Calculated properties

| Formula | Space group | System | Functional | Remark | Electron-phonon coupling strength λ | Electron mean free path λ (300 K) [nm] |
|---|---|---|---|---|---|---|
| YIn | Pm-3m | lattice fixed to that of YAg | r²SCAN | - | 0.169 | 11.68 |
| BaNbO3 | Cmmm | lattice fixed to that of SrNbO3 | GGA-PBEsol | - | 0.187 | 21.18 |
| Hf2Ti2CN2 | Imm2 | - | r²SCAN | - | 0.748 | 3.006 |
| WNbGe2Si2 | Cm | - | r²SCAN | - | 0.257 | 11.26 |
| HfPt7 | Fm-3m | - | r²SCAN | - | 0.371 | 5.863 |
| Ti3Sn | Pm-3n | - | GGA-PBEsol | doubtful | 1.260 | 0.717 |
| V6Zn2C | Immm | lattice fixed to that of V6Al2C | GGA-PBEsol | doubtful | 0.257 | 3.717 |
| TaNb2Mo | Immm | - | r²SCAN | - | 0.689 | 5.831 |